Calculations on monoclinic C16H18N4S2 (P2_1/c, #14) with HSE06 yield a calculated band gap of 3.03 eV.
With HSE06, we obtain for Eu4Ge3Si (Pmm2) a calculated band gap of 0.00 eV.
Calculations on CsLaMnTe3 (Cmcm) with r²SCAN+rVV10 yield a calculated band gap of 1.83 eV.
Calculations on AgAuP4 (Cmmm) with HSE06 yield a calculated band gap of 0.00 eV.
With HSE06, we obtain for rhombohedral Al7Se10 (R32, #155) a calculated band gap of 3.05 eV.
Calculations on rhombohedral LiMg2AtO6 (R3, #146) with HSE06 yield a calculated band gap of 2.94 eV.
Calculations on rhombohedral CsTl(SeO4)2 (R-3, #148) with HSE06 yield a calculated band gap of 3.87 eV.
Calculations on Pd2AgBi (P4/mmm) with r2SCAN yield a calculated band gap of 0.00 eV.